When V_Cr^0 in Hf2ZrCr2N5 in R-3m, rhombohedral (40-site supercell, all Δμ = 0 relative to the elemental phases) is calculated with DFT (PBEsol) (remark: doubtful), the defect formation energy is 0.48 eV.
When V_In^0 in HfCoPtIn in R3m, rhombohedral (32-site supercell, all Δμ = 0 relative to the elemental phases) is calculated with hybrid DFT (HSE06) (remark: doubtful: it includes the strain energy of another functional's geometry), the defect formation energy is 3.54 eV.
When In_Sc^0 (site 4 of 4) in Sc4In2AlN7 in Imm2, orthorhombic (28-site supercell, all Δμ = 0 relative to the elemental phases) is calculated with hybrid DFT (HSE06) (remark: doubtful: it includes the strain energy of another functional's geometry), the defect formation energy is 4.95 eV.
We ran SevenNet-l3i5 (machine-learned potential) on K_i^0 in KNaTiF6 in P312, trigonal (27-site supercell, all Δμ = 0 relative to the elemental phases) and found that its defect formation energy is -1.54 eV.
When H_i^0 in TaIr2Ga in P4/mmm, tetragonal (32-site supercell, all Δμ = 0 relative to the elemental phases) is calculated with DFT (r2SCAN), the defect formation energy is 0.20 eV.
We ran hybrid DFT (HSE06) on a neutral Sb-on-Ga antisite (site 3 of 3) in In3Ga3As4Sb2 in Pmm2 (24-atom cell, from the pure elements) (remark: doubtful: it includes the strain energy of another functional's geometry) and found that its defect formation energy is 2.14 eV.
When V_P^0 (next to 4 Al) in ordered In0.5Al0.5P0.5Sb0.5 in R3m, rhombohedral (32-site supercell, all Δμ = 0 relative to the elemental phases) is calculated with hybrid DFT (HSE06) (remark: doubtful: it includes the strain energy of another functional's geometry), the defect formation energy is 3.91 eV.
We ran r2SCAN+SOC on Ar_i^0 in LaPt2Zn4 in P42/mnm, tetragonal (28-site supercell, all Δμ = 0 relative to the elemental phases) (remark: doubtful: it includes the strain energy of another functional's geometry) and found that its defect formation energy is 5.48 eV.